First-principles data

| formula | symmetry | functional | result |
|---|---|---|---|
| In2CS | R3m | PET-MAD-S 1.6 (machine-learned potential) | bulk elastic modulus 73 GPa |
| rhombohedral ordered InTe$_{0.5}$Se$_{0.5}$ | R3m | mBJ | electron effective mass m* 0.12 m0 |